First-principles data

When CH3CC adsorbed on Al/Ni-terminated NiAl(110) precovered with 5.3 Al(CH3) per nm² (0.94 nm² cell) is calculated with rev-vdW-DF2 (remark: this method missed its lab check on clean surfaces), the formation energy (against CH4(g) and H2(g)) is 3.69 eV and the change in adsorption energy from the clean surface (positive if weaker) is 0.16 eV.
When a C vacancy near the interface of nitridated SiO2 with the polar faces of 4H-SiC (3.2 Å into the 4H-SiC from interface 2, the C face, (000-1), of 4H-SiC against nitrided SiO2, at a site bonded to 4 Si, Fermi level at the VBM of 4H-SiC, against graphite) is calculated with hybrid DFT (HSE06) (remark: one site in one model; includes a wider rearrangement of the stack; involves a charge that breaks a bond of the interface's own; not checked against measurements), the formation energy (charge -1) is 5.91 eV and the formation energy (charge -2) is 9.02 eV.
We ran hybrid DFT (HSE06) on a Ge monovacancy near the interface between SiO2 and Ge(001) (in Ge, 7.7 Å from interface 1, site coordinated by 4 Ge, E_F at the Ge VBM, chemical potential referenced to Ge) (remark: one site in one model; not converged with the cell's size; not checked against measurements) and found that its formation energy (charge +1) is 3.60 eV, its formation energy (charge 0) is 3.28 eV, its formation energy (charge -1) is 3.25 eV, its formation energy (charge -2) is 3.39 eV and its formation energy (charge -3) is 4.05 eV.
We ran rev-vdW-DF2 on H adatom on the Ru(0001) surface with an initial F areal density of 11.8 nm⁻² (1.02 nm² surface supercell) (remark: this method missed its lab check on clean surfaces) and found that its formation energy (against H2(g)) is -0.08 eV and its change in adsorption energy from the clean surface (positive if weaker) is 0.54 eV.
When CH3CCHC(CH2)O adsorbed on Al-terminated Ni2Al3(10-11) is calculated with rev-vdW-DF2 (remark: this method missed its lab check), the formation energy (against CH4(g), H2O(g) and H2(g)) is 3.26 eV.
When V_Ga near the Al2SiO5/(0001)-oriented GaN interface (6.1 Å deep into the GaN at interface 1 (Ga-face (0001) GaN vs Al2SiO5), site with 4 N neighbours, Fermi energy at the GaN VBM, α-Ga as the Ga reservoir) is calculated with hybrid DFT (HSE06) (remark: one site in one model; a hybrid's energy for a metal is a doubtful reference; not checked against measurements), the formation energy (charge 0) is 7.86 eV, the formation energy (charge -1) is 9.28 eV, the formation energy (charge -2) is 11.12 eV and the formation energy (charge -3) is 13.39 eV.
We ran DFT (r2SCAN) on Cl on O's site in amorphous In-Ga-Zn oxide (In:Ga:Zn = 10:1:1) (at an O site originally bonded to Ga at 1.86 Å, Ga at 1.87 Å, Zn at 1.97 Å, Fermi level at the conduction band minimum, against ½Cl2 and ½O2) (remark: a learned potential made the glass; not checked against measurements; one site in one model) and found that its formation energy (charge +1) is 0.69 eV.
We ran r2SCAN+rVV10//rev-vdW-DF2 on N(CH3)2 adsorbed on Al/Rh-terminated RhAl(110) precovered with 5.9 P per nm² (1.01 nm² cell) (remark: the same calculation in rev-vdW-DF2 missed its lab check on clean surfaces; the surface itself rearranges) and found that its formation energy (against CH4(g), NH3(g) and H2(g)) is 1.42 eV and its change in adsorption energy from the clean surface (positive if weaker) is -0.06 eV.
We ran rev-vdW-DF2 on Ta(CH3O)2(NH2)* on the N-terminated ε-TaN(10-11) surface (remark: this method missed its lab check) and found that its formation energy (against Ta(s), CH4(g), H2O(g), NH3(g) and H2(g)) is -2.67 eV.
When the cyclo[C(CH)CCCHCH(O)] surface species on iridium (100) is calculated with r2SCAN+rVV10//rev-vdW-DF2 (remark: the same calculation in rev-vdW-DF2 missed its lab check), the formation energy (against CH4(g), H2O(g) and H2(g)) is 8.00 eV.
When Ga on Si's site near the interface of SiO2 on Si(001) (model 3) (1.6 Å into the amorphous SiO2 from interface 2, at a site bonded to 4 O, Fermi level at the VBM of Si, against α-Ga and Si) is calculated with HISS (remark: one site in one model; a hybrid's energy for a metal is a doubtful reference; not checked against measurements), the formation energy (charge -1) is 3.85 eV.
We ran HISS on As replacing Al near the interface between an Al2O3 overlayer and cation-terminated In0.5Ga0.5As(001) (2.1 Å into the amorphous Al2O3 from interface 1, the upper cation-terminated (001) face of In0.5Ga0.5As against Al2O3, at a site bonded to 6 O, Fermi level at the VBM of In0.5Ga0.5As, against grey As and fcc Al) (remark: one site in one model; includes a wider rearrangement of the stack; not converged with the cell's size; a hybrid's energy for a metal is a doubtful reference; not checked against measurements) and found that its formation energy (charge 0) is 5.99 eV.
When CHCCO adsorbed on the Rh (100) facet is calculated with r2SCAN+rVV10//rev-vdW-DF2 (remark: the same calculation in rev-vdW-DF2 missed its lab check), the formation energy (against CH4(g), H2O(g) and H2(g)) is 3.73 eV.
When interstitial O near the interface of SiO2 on Si0.5Ge0.5(001) strained to Si (7.0 Å into the Si0.5Ge0.5 from interface 2, bonded to 2 Si at charge 0, Fermi level at the VBM of Si0.5Ge0.5, against O2 molecules) is calculated with DFT (r2SCAN) (remark: one site in one model; not converged with the cell's size; not checked against measurements), the formation energy (charge 0) is -3.06 eV.
We ran rev-vdW-DF2 on SiHCl2 adsorbed on Co/Si-terminated CoSi(100) precovered with 1.9 (Cp) per nm² (1.56 nm² cell) (remark: this method missed its lab check on clean surfaces) and found that its formation energy (against HCl(g), SiH4(g) and H2(g)) is -3.21 eV.
We ran DFT (r2SCAN) on a Si-site vacancy close to the interface of a HfO2/SiO2 bilayer on Si(110) (2.7 Å into the Si from interface 4, the lower (110) face of Si against SiO2, at a site bonded to 4 Si, Fermi level at the VBM of Si, against Si) (remark: one site in one model; not checked against measurements) and found that its formation energy (charge -1) is 3.54 eV and its formation energy (charge -2) is 4.41 eV.
When CHCNH adsorbed on the Pt (111) facet is calculated with optB88-vdW//rev-vdW-DF2 (remark: the same calculation in rev-vdW-DF2 missed its lab check), the formation energy (against CH4(g), NH3(g) and H2(g)) is 2.79 eV.
When V_O near the interface of orthorhombic Hf0.5Zr0.5O2 with its (100) face on amorphous Al2O3 (3.9 Å into the amorphous Al2O3 from interface 2, at a site bonded to 3 Al, Fermi level at the VBM of orthorhombic Hf0.5Zr0.5O2, against O2 molecules) is calculated with hybrid DFT (HSE06) (remark: one site in one model; a nearby site is lower; a lower state of another sort isn't counted; includes a wider rearrangement of the stack; not converged with the cell's size; a lower structure may be missing; not checked against measurements), the formation energy (charge +2) is -2.16 eV.
When V_Ga close to the coherent Al0.5Ga0.5N/GaN(0001) heterointerface, Al0.5Ga0.5N strained to GaN (3.5 Å into the Al0.5Ga0.5N from interface 2, the N face, (000-1), of GaN against Al0.5Ga0.5N, at a site bonded to 4 N, Fermi level at the VBM of GaN, against α-Ga) is calculated with DFT (r2SCAN) (remark: one site in one model; a broken-symmetry spin state; not checked against measurements), the formation energy (charge +1) is 7.58 eV.
We ran RPBE//rev-vdW-DF2 on Sc(CH3C(O)CHC(CH2)O)(acac) adsorbed on Sc/Si-terminated ScSi(010) (axes c < a < b) (acac: acetylacetonate) (remark: the same calculation in rev-vdW-DF2 missed its lab check) and found that its formation energy (against Sc(s), CH4(g), H2O(g) and H2(g)) is 5.74 eV.
We ran optB88-vdW//rev-vdW-DF2 on Ti(cyclo[CCHCHCHCH])(CH3)2Cp adsorbed on Si/Ti-terminated Ti5Si3(0001) (remark: the same calculation in rev-vdW-DF2 missed its lab check; the program warned about an electronic state; an adsorbate's ring lies on the surface, and has nearly left its metal) and found that its formation energy (against Ti(s), CH4(g) and H2(g)) is 9.34 eV.
When near-interfacial O_i defect in an a-Al2O3/a-In3GaZn2O8 stack (2.2 Å into the amorphous Al2O3 from interface 1, bonded to 1 Al + 1 In + 1 O at charge +2, bonded to 2 Al + 1 In at charge -2, Fermi level at the VBM of amorphous In3GaZn2O8, against O2 molecules) is calculated with hybrid DFT (HSE06) (remark: one site in one model; not checked against measurements), the formation energy (charge +2) is 0.08 eV, the formation energy (charge +1) is 0.08 eV and the formation energy (charge 0) is 1.25 eV.
When oxygen vacancy near the HfO2/GaN(0001) interface (a-HfO2/GaN(000-1) N-face, interface 2, 1.5 Å into the a-HfO2, site bonded to 3 Hf, E_F = E_VBM(GaN), O2 molecule reference) is calculated with hybrid DFT (HSE06) (remark: one site in one model; not checked against measurements), the formation energy (charge +1) is 3.70 eV, the formation energy (charge -1) is 9.80 eV and the formation energy (charge -2) is 13.82 eV.
We ran optB88-vdW//rev-vdW-DF2 on Al(CH3CH(CH2)CH3)(N(CH3)2) adsorbed on Al-terminated D023-ZrAl3(110) (remark: the same calculation in rev-vdW-DF2 missed its lab check) and found that its formation energy (against Al(s), CH4(g), NH3(g) and H2(g)) is 2.04 eV.